DFT results

Sr₂CdWO₆ in C2/m by DD-r2SCANH with spin-orbit coupling => offset of the lowest direct gap above the band gap computed with DD-r²SCANH 0.07 eV
MgBeSiO₄ in I4̄ by DD-r2SCANH => offset of the lowest direct gap above the band gap computed with DD-r²SCANH 0.41 eV
Sr₂Sb₂O₂S₃ in P1̄ by DD-r2SCANH with spin-orbit coupling => offset of the lowest direct gap above the band gap computed with DD-r²SCANH 0.21 eV
Ba₃MgTi₂O₈ in P3̄m1 by DD-r2SCANH with spin-orbit coupling => offset of the lowest direct gap above the band gap computed with DD-r²SCANH 0.00 eV
Fr₃Bi₂Cl₉ in R3m by DD-r2SCANH with spin-orbit coupling => offset of the lowest direct gap above the band gap computed with DD-r²SCANH 0.35 eV
orthorhombic magnesium silicon nitride by DD-r2SCANH => offset of the lowest direct gap above the band gap computed with DD-r²SCANH 0.45 eV
BaCa₂Br₆ in P3̄1m by DD-r2SCANH with spin-orbit coupling => offset of the lowest direct gap above the band gap computed with DD-r²SCANH 0.00 eV
Si₃O₄BrCl₃ in C2 by DD-r2SCANH with spin-orbit coupling => offset of the lowest direct gap above the band gap computed with DD-r²SCANH 0.02 eV
Te2S7 in C2 by DD-r2SCANH with spin-orbit coupling => offset of the lowest direct gap above the band gap computed with DD-r²SCANH 0.38 eV
lithium azide (LiN₃) in C2/m by DD-r2SCANH => offset of the lowest direct gap above the band gap computed with DD-r²SCANH 0.55 eV
3R-Lu₂CCl₂ by DD-r2SCANH with spin-orbit coupling => offset of the lowest direct gap above the band gap computed with DD-r²SCANH 0.13 eV
LiMgAlF₆ in P312 by DD-r2SCANH => offset of the lowest direct gap above the band gap computed with DD-r²SCANH 0.00 eV
Mg2Cd2SeS3 in P-4m2 by DD-r2SCANH with spin-orbit coupling => offset of the lowest direct gap above the band gap computed with DD-r²SCANH 0.00 eV
AlSiO₂(PO₄) in I222 by DD-r2SCANH => offset of the lowest direct gap above the band gap computed with DD-r²SCANH 0.10 eV
RbMg(CO3)F in P-62m by DD-r2SCANH with spin-orbit coupling => offset of the lowest direct gap above the band gap computed with DD-r²SCANH 0.02 eV
CuInSnSe4 in I-4 by DD-r2SCANH with spin-orbit coupling => offset of the lowest direct gap above the band gap computed with DD-r²SCANH 0.00 eV
ordered Sr₀.₅Ca₀.₅Br₂ in P2/c by DD-r2SCANH with spin-orbit coupling => offset of the lowest direct gap above the band gap computed with DD-r²SCANH 0.00 eV
Li₂Sn₃O₇ in C2/m by DD-r2SCANH with spin-orbit coupling => offset of the lowest direct gap above the band gap computed with DD-r²SCANH 0.05 eV
Sr₂Bi₂O₂Se₃ in C2/m by DD-r2SCANH with spin-orbit coupling => offset of the lowest direct gap above the band gap computed with DD-r²SCANH 0.03 eV
LuYO₂I₂ in P4mm by DD-r2SCANH with spin-orbit coupling => offset of the lowest direct gap above the band gap computed with DD-r²SCANH 0.22 eV
Pb₂Ac₂O₇ in Fd3̄m by DD-r2SCANH with spin-orbit coupling => offset of the lowest direct gap above the band gap computed with DD-r²SCANH 0.00 eV
CF-type monocalcium aluminate by DD-r2SCANH => offset of the lowest direct gap above the band gap computed with DD-r²SCANH 0.00 eV
double perovskite Ba₂ScTaO₆ by DD-r2SCANH with spin-orbit coupling => offset of the lowest direct gap above the band gap computed with DD-r²SCANH 0.00 eV
CaSn(BO3)2 in R-3c by DD-r2SCANH with spin-orbit coupling => offset of the lowest direct gap above the band gap computed with DD-r²SCANH 0.36 eV
Sr₂(HSO₄)₂(SO₄) in C2/c by DD-r2SCANH with spin-orbit coupling => offset of the lowest direct gap above the band gap computed with DD-r²SCANH 0.02 eV
K₂Cd(N₃)₄ in C2/m by DD-r2SCANH with spin-orbit coupling => offset of the lowest direct gap above the band gap computed with DD-r²SCANH 0.04 eV
KLuF4 in P21/m by DD-r2SCANH with spin-orbit coupling => offset of the lowest direct gap above the band gap computed with DD-r²SCANH 0.10 eV
cubic elpasolite cesium sodium yttrium fluoride by DD-r2SCANH with spin-orbit coupling => offset of the lowest direct gap above the band gap computed with DD-r²SCANH 0.00 eV
rubidium cyanate (RbOCN) in Pbcm by DD-r2SCANH with spin-orbit coupling => offset of the lowest direct gap above the band gap computed with DD-r²SCANH 0.00 eV
cesium hexafluorozirconate (Cs₂ZrF₆) in P6₃mc by DD-r2SCANH with spin-orbit coupling => offset of the lowest direct gap above the band gap computed with DD-r²SCANH 0.00 eV
alpha-eucryptite (LiAlSiO4) in R3 by DD-r2SCANH => offset of the lowest direct gap above the band gap computed with DD-r²SCANH 0.11 eV
Cs2H17 in P3 by DD-r2SCANH with spin-orbit coupling => offset of the lowest direct gap above the band gap computed with DD-r²SCANH 0.12 eV